- first transition state in the aqueous cleavage of the Si-Br bond of Si(SiH3)3-Br (a cluster model of silicon after a halogen's etch) by HF, 1 further explicit water, etchant at 1 mol/L, associative path; at this point: Si-F forms and H transfer: ωB97M-V/SMD//B3LYP-D4 Wiberg bond index of the Si–Br bond to the leaving group 0.56, charge of the central Si in Knizia's intrinsic atomic orbital scheme 0.25 e, IAO atomic charge on the departing Br atom -0.51 e, Wiberg bond index of the forming Si–F bond 0.21
- transition state in the aqueous cleavage of the Si-Br bond of Si(SiH3)3-Br (a cluster model of silicon after a halogen's etch) by HF, no further explicit waters, etchant at 1 mol/L, direct path with no adduct; at this point: Si-F forms, Si-Br breaks and H transfer: ωB97M-V/SMD//B3LYP-D4 Wiberg bond index of the Si–Br bond to the leaving group 0.32, charge of the central Si in Knizia's intrinsic atomic orbital scheme 0.30 e, IAO atomic charge on the departing Br atom -0.54 e, Wiberg bond index of the forming Si–F bond 0.20
- the intermediate in the aqueous cleavage of the Si-Br bond of SiH2(SiH3)-Br (a cluster model of silicon after a halogen's etch) by HF2⁻, 3 further explicit waters, etchant at 1 mol/L, associative path; at this point: adduct: ωB97M-V/SMD//B3LYP-D4 Wiberg bond index of the Si–Br bond to the leaving group 0.25, charge of the central Si in Knizia's intrinsic atomic orbital scheme 0.81 e, IAO atomic charge on the departing Br atom -0.73 e, bond order (Wiberg) of the new Si–F linkage 0.49
- the second transition state in the aqueous cleavage of the Si-Br bond of Si(SiH3)3-Br (a cluster model of silicon after a halogen's etch) by HO2⁻ (keeping its O-O bond), 3 further explicit waters, etchant at 1 mol/L, associative path; at this point: Si-Br breaks and H transfer: ωB97M-V/SMD//B3LYP-D4 Wiberg bond index of the Si–Br bond to the leaving group 0.17, charge of the central Si in Knizia's intrinsic atomic orbital scheme 0.41 e, IAO atomic charge on the departing Br atom -0.75 e
- intermediate in the aqueous cleavage of the Si-Br bond of SiH3-Br by water, 3 further explicit waters, in pure water, associative path; at this point: adduct: ωB97M-V/SMD//B3LYP-D4 Wiberg bond index of the Si–Br bond to the leaving group 0.43, charge of the central Si in Knizia's intrinsic atomic orbital scheme 0.87 e, IAO atomic charge on the departing Br atom -0.69 e, bond order (Wiberg) of the new Si–O linkage 0.44
- second transition state in the aqueous cleavage of the Si-Br bond of Si(SiH3)3-Br (a cluster model of silicon after a halogen's etch) by water (helped by H3PO4), 3 further explicit waters, etchant at 1 mol/L, associative path; at this point: Si-Br breaks and 2 H transfers: ωB97M-V/SMD//B3LYP-D4 Wiberg bond index of the Si–Br bond to the leaving group 0.17, charge of the central Si in Knizia's intrinsic atomic orbital scheme 0.37 e, IAO atomic charge on the departing Br atom -0.69 e
- second transition state in the aqueous cleavage of the Si-Br bond of Si(SiH3)3-Br (a cluster model of silicon after a halogen's etch) by HF, 2 further explicit waters, etchant at 1 mol/L, associative path; at this point: Si-Br breaks and H transfer: ωB97M-V/SMD//B3LYP-D4 Wiberg bond index of the Si–Br bond to the leaving group 0.09, charge of the central Si in Knizia's intrinsic atomic orbital scheme 0.48 e, IAO atomic charge on the departing Br atom -0.81 e
- water-solvated SiH(SiH3)2-Br, prior to attack on the bond marked by the dash: ωB97M-V/SMD//B3LYP-D4 Wiberg bond index of the Si–Br bond to the leaving group 0.87, charge of the central Si in Knizia's intrinsic atomic orbital scheme 0.34 e, IAO atomic charge on the departing Br atom -0.33 e, E_HOMO -9.566 eV, E_LUMO (possibly a diffuse state) 0.530 eV
- the intermediate in the aqueous cleavage of the Si-Br bond of SiH3-Br by acid hydrolysis with H3O⁺, 3 further explicit waters, etchant at 1 mol/L, associative path; at this point: adduct: ωB97M-V/SMD//B3LYP-D4 Wiberg bond index of the Si–Br bond to the leaving group 0.53, charge of the central Si in Knizia's intrinsic atomic orbital scheme 0.81 e, IAO atomic charge on the departing Br atom -0.55 e, bond order (Wiberg) of the new Si–O linkage 0.35
- first transition state in the aqueous cleavage of the Si-Br bond of Si(SiH3)3-Br (a cluster model of silicon after a halogen's etch) by NH3, 3 further explicit waters, etchant at 1 mol/L, associative path; at this point: Si-N forms: ωB97M-V/SMD//B3LYP-D4 Wiberg bond index of the Si–Br bond to the leaving group 0.79, charge of the central Si in Knizia's intrinsic atomic orbital scheme 0.13 e, IAO atomic charge on the departing Br atom -0.35 e, Wiberg bond index of the forming Si–N bond 0.05